Calculated properties

r2SCAN+rVV10 with HSE06 band edges gives a substitutional As impurity at the Mo site in molybdenite (MoS2) (No. 194) a no. of unpaired e⁻ (charge 0) of 1, a no. of unpaired e⁻ (charge -1) of 0.00 and a no. of unpaired e⁻ (charge -2) of 1. HSE predicts that the (001) surface of BaLa2In2O7 (P42/mnm) (ending in O over 2 In, from the bulk band edges) has an ionization potential of 5.8 eV. r2SCAN with HSE06 band edges gives a vacant Sr site in ordered Ba0.25Sr0.75O (No. 65) (Wyck. 4f, x/a = 0.25, y/b = 0.25, z/c = 0.5) (remark: further charges may be stable) a ZPL (e⁻ capture at q = -1) of 3.10 eV, an E_rel (e⁻ capture at q = -1) of 0.75 eV, an average phonon energy for electron capture in charge state -1 of 39 meV, a Huang–Rhys factor S (lower bound, electron capture, q = -1) of 19.1, a classical activation energy for non-radiative electron capture by a centre of charge -1 of 1.85 eV and a luminescence peak if a centre of charge -1 captures an electron radiatively of 2.35 eV. r2SCAN+rVV10 with HSE06 band edges predicts that a substitutional Zr impurity at the Y site in SrY2S4 (strontium yttrium sulfide) (No. 63) (remark: further charges may be stable) has a spectral width of the emission at T = 300 K (h⁺ capture, initial q = 0) of 0.37 eV. r2SCAN with HSE06 band edges gives a S antisite on the N site in Hf2N2S (No. 71) a no-phonon line energy for hole trapping by the defect in charge state 0 of 2.71 eV, a relaxation energy E_rel (hole capture, initial charge 0) of 0.63 eV, an average phonon energy for hole capture in charge state 0 of 42 meV, a Huang–Rhys factor (lower bound) for hole capture in the 0 charge state of 15.0, a classical energy barrier for hole capture by multiphonon emission at charge 0 of 1.70 eV and a peak emission energy Eem for hole capture at charge 0 (if radiative) of 2.08 eV. r2SCAN with HSE06 band edges predicts that a substitutional Al impurity at the Si site in BaSi6ON8 (No. 44) (Wyck. 4d, x/a = 0, y/b = 0.34, z/c = 0.46) (remark: further charges may be stable) has a no. of unpaired e⁻ (charge 0) of 1 and a no. of unpaired e⁻ (charge -1) of 0.00. r2SCAN with HSE06 band edges predicts that interstitial H in alpha-Zn2V2O7 has a donor level (+/0) above Ev of 2.73 eV and a donor level (+/0) below Ec of 1.30 eV. HSE predicts that a substitutional Ag impurity at the Zn site neighboring a substitutional Sn impurity at the Zn site in B4 ZnO (remark: shallow levels aren't counted) has a maximum stable charge of 2 e and a most negative stable charge state of 1 e.